Computed values

According to HSE06, the Sr-H pair (Sr_Zr–H_i) in monoclinic zirconium dioxide (remark: the host may rearrange around Sr_Zr–H_i(+2); a lower state of Sr_Zr–H_i(+2) may be missing; the host may rearrange around Sr_Zr(+2)) has a binding energy (positive if they attract) (Fermi level at the host's own trapped hole's level) of 0.24 eV.

At the r2SCAN level, Li2Ca(110) (space group Fd-3m) (terminated by Li over LiCa and, on the other side, terminated by LiCa over Li) shows a mean surface energy of 0.54 J/m² and a mean tensile surface stress averaged over directions of 0.2 N/m.

According to r2SCAN, Ba3ZrSn2O9(01-11) (space group P-3m1) (terminated by ZrSn2O6 over Ba3O3 and, on the other side, terminated by Ba3O3 over ZrSn2O6) has a mean surface energy of 1.20 J/m², a filled surface states above valence top of 0.49 eV, an empty surface states below conduction bottom of 1.23 eV and a mean tensile surface stress averaged over directions of 2.2 N/m.

According to HSE06, MnSe2O5(11-1) (space group C2/c) (terminated by O over Se, from the bulk band edges) has an ionization energy of 6.05 eV.

In experiments on VO(SO4) (phase not stated), the formation enthalpy is -312.5 kcal/mol, or -1.936 eV/atom (298 K). At the r2SCAN+U+rVV10 level, α-VO(SO4) (space group P4/n) shows an energy of formation of -1.90 eV/atom.

According to r2SCAN, low-cristobalite gallium orthophosphate(110) (terminated by GaO over O) has a calculated gap at face of 4.94 eV.

According to r2SCAN+rVV10 with HSE06 band edges, F substituting for Se (F_Se) in RbAgSe4 (space group P212121) (4a site (0.19, 0.86, 0.1), most favorable growth conditions for the defect) (remark: further charges may be stable) has a formation energy with Fermi level at valence band top (charge +1) of 1.43 eV, a formation energy with Fermi level at valence band top (charge 0) of 1.80 eV and a formation energy with Fermi level at valence band top (charge -1) of 2.70 eV.

At the r2SCAN level, Rb6PtSn (space group Amm2) shows a volume of 67.1 Å³/atom.

At the r2SCAN level, RbMg4Mn6O15 (space group Im-3m) shows a site moments (Mn) of 2.96 μB.

At the HSE06 level, cubic SZO(100) (terminated by ZrO2 over SrO, from the bulk band edges) shows an electron affinity of 0.64 eV.

According to HSE06, the (100) surface of CaCl2 (space group P42/mnm) (ending in Cl over Ca, from the bulk band edges) has an electron affinity of 1.94 eV.

According to r2SCAN+rVV10 with HSE06 band edges, a Bi vacancy defect (Vac_Bi) in Sm3Au3Bi4 (space group I-43d) (remark: 4f levels left out) has a transition level above valence band (+1/0) of 0.49 eV, a transition level below conduction band (+1/0) of 0.28 eV, a transition level above valence band (0/-1) of 0.57 eV and a transition level below conduction band (0/-1) of 0.20 eV.